Simulation summary

tetragonal scandium zirconium tantalum oxide ScZrTaO6 (P42nm) by HSE => formation energy -3.40 eV atom⁻¹
cubic barium thallium tantalum oxide Ba2TlTaO6 (Fm-3m) by HSE => V/N 14.9 Å3/atom
tetragonal strontium yttrium silicide SrYSi (I4/mmm), at the lattice parameters of SrYGa by HSE => calculated band-gap energy 0.00 eV
cubic Zn-Pt compound ZnPt (Pm-3m) by optB88-vdW => density of states N(E) averaged over approximately EF ± 0.2 eV 0.470 states/eV per atom
cubic Si4GeC3 (P-43m), biaxial ε∥ = +0.8%, (001) plane by optB88-vdW (remark: doubtful: the result may have an error that comes from the set-up or the analysis; without LO-TO splitting) => highest-frequency Γ mode without LO–TO splitting 663 cm-1
tetragonal MgHg4STe4 (I-4m2), under 4.5 GPa by MGGAC => calculated smallest valence-to-conduction band gap at the same k-point 1.085 eV
BeCd3S4 (P-43m), +1% biaxial strain in the (001) plane by r²SCAN => volumetric mass density 4.420 g/cm^3, average distance from each atom to its closest neighbor 2.304 Å, shortest Cd–neighbor distance in the first coordination shell 2.541 Å, maximum first-shell bond length around cadmium 2.546 Å, lattice strain Δd/d0 of the (001) planes -1.324 %
tetragonal Zr-In-Sn compound ZrInSn2 (P4/mmm) by r²SCAN => volumetric mass density 7.844 g/cm^3, average distance from each atom to its closest neighbor 3.151 Å, cell parameter a 4.781 Å, c-axis lattice parameter 4.107 Å, mean bond length between the Sn site and its 12 nearest neighbours 3.228 Å